DFT results

Ag2Ni2O5 (space group Fmmm) was studied in r²SCAN+U, where its electronic DOS at the Fermi energy equals 0.34 per eV per atom.